Calculated properties

r2SCAN gives an In atom (bonded to 6 O; 3.75 Å from the defect) at an O vacancy with one H 3.5 Å away (charge -1; as H on metal; the missing O was bonded to 3 In and 1 Ga; the metals nearest to the vacant site are In at 1.6 Å, In at 1.8 Å, In at 2.2 Å, Zn at 3.5 Å and Ga at 3.6 Å) in a-InGaZnO4 (remark: such values missed their lab check, which had only other elements; a learned potential made the glass; metals trap two of the electrons, and in HSE06 such forms are almost never as stable as charge +1; the sign means little, as η is near 1) a quadrupole coupling C_Q of ¹¹⁵In of 92 MHz and a field-gradient asymmetry η of 0.94.
r2SCAN predicts that an additional F atom in a-Al60Ti40 (in one cell, at the most stable site, with nearby atoms Ti 2.05, Ti 2.05, Ti 2.11, Ti 2.14 Å away, without zero-point energy) (remark: not checked against measurements; a learned potential made the glass) has a solution energy at the most stable site (per atom, from F2 gas) of -3.70 eV.
harmonic transition-state theory on RPBE//rev-vdW-DF2 gives HCHO* → CH2* + O* on Rh(111) precovered with 3.0 PF3/nm² (1.01 nm² cell) (remark: any barrier to entering the layer is left out) a log10 of the reaction probability per collision from the gas (300 °C, if the layer doesn't block it) of -11.6.
PBEsol on rescaled r2SCAN geometries predicts that S(i) in Ta (elemental tantalum) (Im-3m) (under 1 bar each of H2S and H2, if no compound forms) (remark: not checked against measurements) has a log10 of the solubility in S atoms per host atom (100 °C) of -2.2, a log10 of the solubility in S atoms per host atom (400 °C) of -2.3 and a log10 of the solubility in S atoms per host atom (800 °C) of -2.3.
HSE06-D3(BJ)//r2SCAN+rVV10 gives a neutral C atom on As's site in clean AlAs(001)-c(4×4)β surface (1.28 nm² cell) (remark: r2SCAN+rVV10 missed its lab check; a carrier lies partly on the slab's underside; its electronic state is in doubt; may include the trapping of the dopant's carrier) a segregation energy from the eighth atomic layer to the top atomic layer (negative if favourable) of 0.42 eV, a segregation energy from the eighth atomic layer to the second atomic layer (a fourfold site next to two anions) (negative if favourable) of -0.24 eV, a segregation energy from the eighth atomic layer to the second atomic layer (a threefold site next to one anion) (negative if favourable) of -0.07 eV, a segregation energy from the eighth atomic layer to the fourth atomic layer (negative if favourable) of -0.84 eV and a segregation energy from the eighth atomic layer to the sixth atomic layer (negative if favourable) of 0.00 eV.
r2SCAN on HSE06 geometries gives F on O's site next to Ga on Al's site in θ-Al2O3 (C2/m) (charge 0, spin 1/2, on the Al site with 4 O at a mean 1.77 Å and the O site with 3 Al at a mean 1.83 Å, about Cs symmetry, nucleus: O with 3 Al at 1.76 to 1.88 Å, 3.19 Å from the atom with the most spin, mean of 2 alike) (remark: this charge is never the stable one; in a test radical the isotropic part was over 25% off the all-electron value) an isotropic ¹⁷O hyperfine coupling a of -22.3 MHz and an axial ¹⁷O hyperfine coupling b (A∥ = a + 2b) of -2.40 MHz.
rev-vdW-DF2//r2SCAN+rVV10 predicts that adsorption of N2O on bare hexagonal La2O3(0001) (coverage 0.83 per nm², intact) has an adsorption energy (negative if bound) of -0.25 eV.
r2SCAN+rVV10 gives the reaction Ti-O + CH3OH → Ti-OCH3 + H-O of one molecule with one Ti-O bond in amorphous TiO2 (at one 1.84 Å bond picked for a low transition state, with the attacked Ti bonded to 6 O, and the leaving O to 2 Ti at an angle of 101° to the bond, at the transition state) (remark: a learned potential made the glass; other bonds change too) a Bader charge of the attacked Ti of 2.31 e, a Bader charge of the leaving O of -1.17 e, a Bader charge of the molecule's O of -1.18 e and a Bader charge of the transferred H of 0.66 e.
DD-r2SCAN predicts that Si on Hf's site next to a vacancy of O in HfSiO4 (I41/amd) (in its lowest form at each charge) (remark: not checked against measurements) has a relaxation volume (charge +2, Fermi level at the valence band top) of -10.6 Å³, a relaxation volume (charge +2, Fermi level at the conduction band bottom) of -2.8 Å³, a slope of the formation energy with tensile biaxial strain in the (001) plane (charge +2, Fermi level at the valence band top) of 414 meV/%, a slope of the formation energy with tensile strain under uniaxial stress along [100] (charge +2, Fermi level at the valence band top, minimum over orientations) of 76 meV/% and a slope of the formation energy with tensile strain under uniaxial stress along [100] (charge +2, Fermi level at the valence band top, maximum over orientations) of 316 meV/%.
PBEsol on r2SCAN geometries predicts that Zr(Al) in NbAl3 (niobium trialuminide) (I4/mmm) (the lowest of the inequivalent sites) (remark: not checked against measurements) has a solution energy (against bulk Zr and bulk Al) of 0.87 eV.
r2SCAN predicts that NiSi2 (nickel disilicide) (Fm-3m) (fluorite-type structure, in shear on (001) along [100], other stresses relaxed) (remark: this method missed its lab check) has an ideal shear strength (first peak of the true stress) of 11.2 GPa and a ratio of the ideal strength to the shear modulus of 0.109.
ωB97X-D3(BJ) predicts that the transition structure for gas-phase O-atom transfer, IrH(PF3)3 + N2O → IrH(O)(PF3)3 + N2 (triplet path, step 1 of 2) has a magnitude of the imaginary frequency of 660 cm-1, a total Hirshfeld charge on the first reactant's atoms of 0.08 e and a net spin population on the first reactant's atoms of 1.66.